Computed values

[WF₂(OH)₄]²⁻ dissolved in water, octahedral triplet, two unpaired electrons
functional: B3LYP-D4/C-PCM with no outer waters
O–H bond length of the H with the most positive partial charge: 0.970 Å
zero-point vibrational energy (ZPVE): 141.4 kJ/mol
coordination number of tungsten: 6

glassy Si₄O₅N₂, reaction Si-O + HCl → Si-Cl + H-O of one molecule with one Si-O bond, for one 1.63 Å Si–O bond selected for low transition-state energy, attacked Si coordinated by 3 O and 1 N, leaving O by 2 Si, Si–O–Si angle 131°
functional: r2SCAN+rVV10
remark: barely checked against measurements; a learned potential made the glass; probably about 0.2 eV too low, to judge by coupled cluster on molecules; the attacked bond doesn't fully break
barrier height ΔE‡ relative to the infinitely separated molecule and glass: 0.46 eV
ETS − E(lowest state of the molecule beside the bond): 0.91 eV

Ru_Sc substitutional defect at the coincidence-site interface of Al₃Sc(111) and TiN(111), the latter Ti-terminated, most favorable segregation site, 1 solute per 0.87 nm², supercell with 1:4 surface cells, rotation angle 0°, in-plane strains in TiN of -3.4% and -3.4%
functional: r2SCAN meta-GGA
remark: an idealized interface, with no sites tried inside the TiN
distance from the Ru solute to the nearest Al atom: 2.56 Å
distance from the Ru solute to the nearest Ti atom: 3.18 Å
Bader charge on the Ru solute atom: -2.98 e
local magnetic moment of the Ru solute from Hirshfeld analysis: 0.00 Bohr magnetons
Voronoi volume VV of solute Ru: 15.8 Å3

reactant adduct in the vapor-phase protolysis step ReCl₅ + N₂H₄ → Re(NH₂NH)Cl₄ + HCl, spin triplet
functional: PBE0-D3(BJ)//ωB97X-D3(BJ) (ωB97X-V for some structures)
remark: not checked against measurements; strong spin-orbit coupling is left out
H_rel (298 K, separated reactants as zero): -128.1 kJ/mol